## In2AlGa6Ag3La3 in F222, No. 22
DFT-r2SCAN results
volume: 21.4 Å³/atom